Calculated properties

We ran DFT (r2SCAN) on an O atom (bonded to 2 In, 1 Ga and 1 Zn; 3.45 Å from the defect) at an O vacancy (charge 0; the missing O was bonded to 2 In, 1 Ga and 1 Zn; nearest metals Ga at 1.6 Å, In at 1.9 Å, Zn at 2.0 Å, In at 2.3 Å and In at 3.6 Å) in amorphous InGaZnO₄ cooled from the melt at 270 K/ps (remark: such values missed their lab check; a learned potential made the glass) and found that its ¹⁷O NMR quadrupolar coupling parameter C_Q is -0.83 MHz and its quadrupolar asymmetry is 0.55.